DFT results

crystal & system & theory & quadrupole coupling eQVzz/h of ²⁷Al [MHz] & net spin on the atom (in its Voronoi cell) [electrons] \\
\hline
aluminium nitride & sulfur–magnesium complex (SN–MgAl), charge +1, spin 1/2, about Cs symmetry, nucleus: Al with 4 N at 1.86 to 1.96 Å, 1.96 Å from the atom with the most spin & DD-PBE0 on HSE06 geometries & 10.8 & 0.003 \\
sapphire (aluminum(III) oxide) & cobalt on the aluminum site (CoAl), charge -2, spin 1, about C3 symmetry, nucleus: Al with 6 O at 1.80 to 2.08 Å, 2.72 Å from the atom with the most spin, mean of 3 alike & DD-PBE0 on HSE06 geometries & -3.11 & -0.002 \\